Simulation summary

Pd$_{4}$Te in P$\bar{4}$2$_{1}$c; DFT-PBEsol; average volume per atom 17 Å^3/atom
LuAuAl in P31m; HISS; mean density of states in a window of roughly ±0.4 eV centred on E$_{F}$ 0.378 states/eV per atom
ScTaO$_{4}$ in P2/m, free-standing 2D crystal, 2-layer; DFT-r2SCAN; ionisation energy 8.3 eV
Zn$_{2}$SnSiN$_{4}$ in I$\bar{4}$, neutral vacant Sn site (Va$_{\mathrm{Sn}}$), supercell of 40 atoms; WC; total magnetization of the cell 4 μB; highest spin magnetic moment among all atomic sites 0.457 μB